DFT results

Within r2SCAN, Ga3Fe3Mn2 in Pmmm is found to have a shear modulus G of 58 GPa and a modulus of elasticity in tension of 148 GPa.